DFT results

formula	case	theory	remark	result
amorphous In-Ga-Zn-O (In:Ga:Zn = 2:1:3)	In atom (with a share of the trapped electrons; neighbours O at 2.09, 2.13, 2.30 and 2.39 Å; nearest metal Zn at 2.49 Å; 4.04 Å from the defect) at interstitial H (charge -1; as a hydroxyl; nearest metals In at 2.3 Å, In at 2.5 Å, Zn at 2.5 Å, Zn at 2.6 Å and Zn at 2.7 Å)	LAK on r2SCAN geometries	such values missed their lab check, which had only other elements; a learned potential made the glass; metals trap two of the electrons, and in HSE06 such forms are almost never as stable as charge +1	quadrupole coupling C_Q of ¹¹⁵In -482 MHz; field-gradient asymmetry η 0.13
amorphous In-Ga-Zn oxide (In:Ga:Zn = 5:1:3)	In atom (bonded to 5 O; 3.76 Å from the defect) at an O vacancy holding two H (charge 0; as two H on metals; the missing O was bonded to 2 In and 2 Zn; nearest metals In at 2.1 Å, Zn at 2.3 Å, In at 2.4 Å, Zn at 2.6 Å and Zn at 3.7 Å)	HSE06 on r2SCAN geometries	such values missed their lab check, which had only other elements; a learned potential made the glass	quadrupole coupling C_Q of ¹¹⁵In 177 MHz
amorphous In-Ga-Zn-O (In:Ga:Zn = 1:3:6)	In atom (with a share of the trapped electrons; neighbours O at 2.12, 2.42 and 2.55 Å; H at 1.90 Å; nearest metal Ga at 2.74 Å; 1.69 Å from the defect) at an O vacancy with one H 2.4 Å away (charge -1; as H on metal; the missing O was bonded to 2 In, 1 Ga and 1 Zn; the metals nearest to the vacant site are In at 1.7 Å, Ga at 1.9 Å, Zn at 2.3 Å, In at 2.6 Å and Zn at 3.4 Å)	r2SCAN meta-GGA	such values missed their lab check, which had only other elements; a learned potential made the glass; it may ionize in a larger cell; metals trap two of the electrons, and in HSE06 such forms are almost never as stable as charge +1; the sign means little, as η is near 1	quadrupole coupling C_Q of ¹¹⁵In -329 MHz; field-gradient asymmetry η 0.94
amorphous In-Ga-Zn-O (In:Ga:Zn = 2:1:1)	In atom (bonded to 5 O; 3.07 Å from the defect) at interstitial H (charge +1; as a hydroxyl; nearest metals Ga at 2.4 Å, Ga at 2.6 Å, Ga at 2.8 Å, In at 3.1 Å and Zn at 3.1 Å)	LAK on r2SCAN geometries	such values missed their lab check, which had only other elements; a learned potential made the glass; the sign means little, as η is near 1	quadrupole coupling C_Q of ¹¹⁵In -139 MHz